Computed values

(001)-oriented polar orthorhombic ZrO2 (space group Pca2_1) between short-circuited (110)-oriented tungsten electrodes (8 cation planes thick, bcc W strained to fit the film, abrupt single-domain model, polarization counted from cubic fluorite, with 1/2 N added for each outermost cation at its top interface, polarized toward the top interface) was studied in PBEsol with a finer k-mesh on r²SCAN+rVV10 geometries (remark: not checked against measurements; includes any change in the interface's reconstruction), where its energy change from the stoichiometric interface (relative to N2 at 0 K, uncorrected) equals -2.09 eV per N added.
a wurtzite-phase Al0.67Sc0.33N(0001) layer between two tungsten (110) contacts held at the same potential (8 cation planes thick, ordered alloy with zigzag chains of the rarer cation, bcc W strained to fit the film, abrupt single-domain model, with 1 N added for each outermost cation at its top interface, polarized away from the top interface) was studied in PBEsol on r²SCAN+rVV10 geometries (remark: not checked against measurements; an electrode reconstructed; includes any change in the interface's reconstruction), where its energy change from the stoichiometric interface (relative to N2 at 0 K, uncorrected) equals -0.46 eV per N added.